Calculated properties

r²SCAN+rVV10 gives a P4mm BaTiO₃ (110) (distorted by relaxation)/single-layer MoSe₂ junction (remark: carriers leaked into the film; this method missed its lab check) an electronic contribution to the film's out-of-plane dielectric constant of 5.59.
r²SCAN gives InGaP₂ (001) contacted by CuSe₂ an interfacial energy per unit area (γ_int) of -0.38 J m⁻².
r²SCAN+rVV10 predicts that a Pmc2₁ ScAlN₂ (100) [wurtzite (11-20)]/Cm ScAl₃N₄ (010) [wurtzite (11-20)] junction has a work of separation of 1.85 J m⁻², a minimum distance across the interface d_min of 1.82 angstrom and an interface dipole barrier of 1.08 eV.
r²SCAN with HSE06 band edges predicts that Si (110) contacted by HfGe₂ has an n-SBH of 0.44 eV and a p-SBH of 0.68 eV.
r²SCAN with HSE06 band edges gives AlGaN₂ (0001̄) contacted by Au (remark: this method failed its lab check) an n-SBH of 3.40 eV and a p-SBH of 0.79 eV.
a dielectric-dependent hybrid+SOC predicts that the β-(AlₓIn₁₋ₓ)₂O₃ (x = 0.75)/β-AlGaO₃ heterojunction (substrate: β-Al₁.₅In₀.₅O₃(001)) (remark: this method failed a lab check: barrier for holes) has a valence band step from β-AlGaO₃ to β-Al₁.₅In₀.₅O₃ of -0.145 eV.
r²SCAN+rVV10 gives a P2₁/m TaSe₃ (101̄)/Fm3̄m SrF₂ (111) junction (remark: this method failed a lab check: work of separation) a work of separation of 0.22 J m⁻².
r²SCAN+rVV10 gives a RuAl (110)/MoN (0001) (δ-MoN type) stack (remark: this method failed its lab check) a work of separation of 3.42 J m⁻², an adhesion work (no more than twice the surface energy of the metal) of 3.42 J m⁻² and a Young–Dupré contact angle of 75 degrees.
r²SCAN with HSE06 band edges predicts that PdGa5 on AlGaN2(0001) (remark: this method failed its lab check) has an n-SBH of 1.73 eV and a p-SBH of 2.45 eV.
r²SCAN+rVV10 gives a F4̄3m InP (110)/Pnma ScAlO₃ (100) junction a work of separation of 0.68 J m⁻², a minimum distance across the interface d_min of 1.69 angstrom and an interface dipole barrier of 0.94 eV.
r²SCAN+rVV10 with HSE06 band edges gives F-43m BP(110) on P212121 Rb2S5(001) a valence band step from Rb₂S₅ to BP of 0.51 eV and a conduction band step from Rb₂S₅ to BP of -0.30 eV.
r²SCAN gives B-for-Si substitution at the TiSi₂(311)/Si(111) interface, TiSi₂ in the C54 phase (1.3 × 10¹⁴ atoms per square centimeter) (remark: another sort of site lies lower; a nearly equal site gives another shift; the contact is strongly strained; the reference site may not be converged; a lone dopant may differ; an idealized interface; this method failed its lab check) a solute segregation energy ΔE_seg referenced to a bulk-like site in Si of -0.74 eV, a dopant energy at the interface minus that in bulk C54-TiSi₂ of -1.63 eV and a partition energy E_part, TiSi₂ (C54) vs. silicon, positive if the dopant prefers Si of 0.89 eV.
a dielectric-dependent hybrid+SOC predicts that the β-(AlₓGa₁₋ₓ)₂O₃ (x = 0.75)/β-AlGaO₃ heterojunction (substrate: β-Al₀.₇₅Ga₁.₂₅O₃(010)) has a conduction band step from β-Al₁.₅Ga₀.₅O₃ to β-AlGaO₃ of -0.404 eV, a theoretical energy gap of β-Al₁.₅Ga₀.₅O₃ of 6.861 eV and a theoretical energy gap of β-AlGaO₃ of 6.336 eV.
r²SCAN+rVV10 gives I4̄2d AgInSe₂ (103)/I4̄2d AgGaTe₂ (103), fit 3 (remark: not checked against measurements) a valence band step from AgGaTe₂ to AgInSe₂ of -0.45 eV and a conduction band step from AgGaTe₂ to AgInSe₂ of -0.72 eV.
r²SCAN+rVV10 gives Pm-3n Nb3Te(100) on I4/mmm Ca4Sb2O(001) (remark: this method failed a lab check: work of separation) a work of separation of 1.37 J m⁻².
r²SCAN+rVV10 with HSE06 band edges gives single-layer PtS₂ in contact with CoSi₂ (111) (remark: this method failed a lab check: a barrier's change between two contacts, against spectra) an n-SBH of 1.022 eV and a p-SBH of 1.628 eV.